Task: estimate the r²SCAN+rVV10 result for MgK2GeSe3S (space group No. 8).
Answer: ΔH_mix relative to K2MgGeSe4 (I-42m) and K2MgGeS4 (I-42m) 3.873 meV per atom